DFT results

| Crystal | Symmetry | Theory | Remark | Result |
|---|---|---|---|---|
| CuPtO3 | R-3, No. 148 | CHGNet 0.3.0 (machine-learned potential) | - | second-order elastic constant C11 196.9 GPa; second-order elastic constant C12 117.9 GPa; second-order elastic constant C13 81.26 GPa; second-order elastic constant C33 108.9 GPa; second-order elastic constant C44 -4.41 GPa |
| Au2AgNiIn2 | P-4m2 | HSE06 | doubtful: the cell is unstable against strain in DFT | second-order elastic constant C11 80.25 GPa; second-order elastic constant C12 89.83 GPa; second-order elastic constant C13 77.54 GPa; second-order elastic constant C33 121.7 GPa; second-order elastic constant C44 22.95 GPa |
| Zn2CuAs | Fm-3m | PET-OMat-S (machine-learned potential) | doubtful: the cell is unstable against strain in DFT | second-order elastic constant C11 59.50 GPa; second-order elastic constant C12 89.27 GPa; second-order elastic constant C44 -2.70 GPa |
| KNa2VSe4 | I-42m | PET-MAD-S 1.6+D3(BJ) (machine-learned potential) | doubtful: the cell is unstable against strain in DFT | second-order elastic constant C11 48.02 GPa; second-order elastic constant C12 16.37 GPa; second-order elastic constant C13 13.93 GPa; second-order elastic constant C33 28.69 GPa; second-order elastic constant C44 5.91 GPa |
| Au2RuBr6 | R-3, No. 148 | rVV10 | doubtful: the cell is unstable against strain in DFT | second-order elastic constant C11 29.29 GPa; second-order elastic constant C12 65.16 GPa; second-order elastic constant C13 16.71 GPa; second-order elastic constant C33 28.72 GPa; second-order elastic constant C44 -7.66 GPa |
| MnRhPtSn | F-43m, No. 216 | HSE06 | doubtful: the cell is unstable against strain in DFT | second-order elastic constant C11 41.37 GPa; second-order elastic constant C12 230.4 GPa; second-order elastic constant C44 90.16 GPa |
| WVSi2C4 | P3m1, No. 156 | SevenNet-0 (machine-learned potential) | - | second-order elastic constant C11 277.8 GPa; second-order elastic constant C12 139.4 GPa; second-order elastic constant C13 186.6 GPa; second-order elastic constant C33 383.6 GPa; second-order elastic constant C44 -8.52 GPa |
| AuAlSe2 | R-3m, No. 166 | PET-OMat-S (machine-learned potential) | - | second-order elastic constant C11 76.03 GPa; second-order elastic constant C12 26.93 GPa; second-order elastic constant C13 38.29 GPa; second-order elastic constant C33 244.6 GPa; second-order elastic constant C44 2.63 GPa |
| MoZnAl2 | I4/mmm, No. 139 | SevenNet-l3i5 (machine-learned potential) | - | second-order elastic constant C11 139.3 GPa; second-order elastic constant C12 148.0 GPa; second-order elastic constant C13 74.01 GPa; second-order elastic constant C33 192.4 GPa; second-order elastic constant C44 53.35 GPa |
| Pt2CuIn | Fm-3m, No. 225 | HSE06 | doubtful: the cell is unstable against strain in DFT | second-order elastic constant C11 95.80 GPa; second-order elastic constant C12 216.5 GPa; second-order elastic constant C44 79.46 GPa |
| Sc4HfTiCo6 | I4/mmm, No. 139 | SevenNet-0 (machine-learned potential) | - | second-order elastic constant C11 164.4 GPa; second-order elastic constant C12 100.3 GPa; second-order elastic constant C13 102.5 GPa; second-order elastic constant C33 161.2 GPa; second-order elastic constant C44 -0.40 GPa |
| MgPb3O4 | P-43m, No. 215 | MACE-MPA-0 (machine-learned potential) | doubtful: the cell is unstable against strain in DFT | second-order elastic constant C11 75.57 GPa; second-order elastic constant C12 55.10 GPa; second-order elastic constant C44 -13.23 GPa |